DFT results

We ran HSE06 hybrid DFT on monoclinic copper cadmium gallium sulfide CuCd2GaS4 [Cm] and found that its least vertical distance from the electrons' band to the next, near its edge, in HSE06, up to 5 eV is 1.38 eV.
When tetragonal barium magnesium cadmium arsenide Ba3MgCd5As6 [I-4m2] (carriers: both) is calculated with HSE06 hybrid DFT, the least vertical distance from the electrons' band to the next, near its edge, in HSE06, up to 5 eV is 0.07 eV, the hole mass in HSE06, in the lightest direction is 0.08 mₑ, the hole mass in HSE06, in the heaviest direction is 1.14 mₑ, the assured density-of-states mass of the holes in HSE06 is 0.44 mₑ, the complexity factor of the holes in HSE06 is 3.2 and the assured complexity factor of the holes in HSE06 is 3.2.